layered LiMoO2 (space group R-3m, No. 166) was studied in GGA-PBE, where its density of states N(E) averaged over approximately E_F ± 0.2 eV equals 0.243 states/eV per atom and its avg. Fermi velocity v_F equals 6.583 10⁵ m/s.

Within GGA-PBE, the (001) surface of K2NiF4-type Ba2RuO4 (space group I4/mmm) (6.8 Å film) is found to have a density of states N(E) averaged over approximately E_F ± 0.2 eV of 0.494 states/eV per atom, a degree of spin polarisation around E_F of -47.75 % and a maximum local spin moment of 1.017 μB.

Within r²SCAN, the (110) B2 MgLa surface (space group Pm-3m, No. 221) (film 8.4 angstroms in thickness) is found to have a density of states N(E) averaged over approximately E_F ± 0.2 eV of 0.943 states/eV per atom.

Within GGA-PBE, the (100) TaW surface (space group Cmmm, No. 65) (film 14.4 angstroms in thickness) is found to have a density of states N(E) averaged over approximately E_F ± 0.2 eV of 0.934 states/eV per atom.

Within GGA-PBEsol, the (100) SrCu2O3 surface (space group Pmmn, No. 59) (film 3.9 angstroms in thickness) (remark: doubtful) is found to have a density of states N(E) averaged over approximately E_F ± 0.2 eV of 0.470 states/eV per atom.

Within GGA-PBEsol, the (11-20) FePd surface (space group R-3m, No. 166) (film 9.3 angstroms in thickness) is found to have a density of states N(E) averaged over approximately E_F ± 0.2 eV of 0.867 states/eV per atom, a degree of spin polarisation around E_F of -62.92 % and a maximum local spin moment of 3.018 μB.

Within GGA-PBEsol, the (100) Co2ZrSi2 surface (space group I4/mmm, No. 139) (film 5.6 angstroms in thickness) is found to have a density of states N(E) averaged over approximately E_F ± 0.2 eV of 1.027 states/eV per atom.

Within r²SCAN+rVV10, RuCoNiGe6 (space group Imm2) is found to have a density of states N(E) averaged over approximately E_F ± 0.2 eV of 0.398 states/eV per atom.

Within GGA-PBE, a (111)-oriented film of Al (thickness ~12 Å, Sb replacing the outermost Al atoms) (remark: doubtful: the k-mesh, or the interpolation on it, may be too coarse) is found to have a density of states N(E) averaged over approximately E_F ± 0.2 eV of 0.413 states/eV per atom.

the (001) cubic TiC surface (film 10.7 angstroms in thickness) was studied in r²SCAN, where its density of states N(E) averaged over approximately E_F ± 0.2 eV equals 0.137 states/eV per atom.

The (010) surface of Zr2NbCN2 (space group Imm2) (6.8 Å film) was studied in LDA, where its density of states N(E) averaged over approximately E_F ± 0.2 eV equals 0.305 states/eV per atom.

Within GGA-PBEsol, the (001) orthorhombic PtSi surface (space group Pnma, No. 62) (film 5.9 angstroms in thickness) is found to have a density of states N(E) averaged over approximately E_F ± 0.2 eV of 0.546 states/eV per atom.

Within GGA-PBEsol, Pd (space group Fm-3m) (remark: doubtful: the average over energy may be far from the value at the Fermi level itself, and can even change the other way) is found to have a density of states N(E) averaged over approximately E_F ± 0.2 eV of 2.141 states/eV per atom.

The (100) surface of B19 MoIr (space group Pmma) (8.9 Å film) was studied in GGA-PBE, where its density of states N(E) averaged over approximately E_F ± 0.2 eV equals 0.899 states/eV per atom.

1T-TiSe2 was studied in r²SCAN, where its density of states N(E) averaged over approximately E_F ± 0.2 eV equals 0.242 states/eV per atom and its avg. Fermi velocity v_F equals 3.956 10⁵ m/s.

Within GGA-PBEsol, the (100) surface of HfNi2Si2 (space group I4/mmm) (7.4 Å film) is found to have a density of states N(E) averaged over approximately E_F ± 0.2 eV of 0.821 states/eV per atom.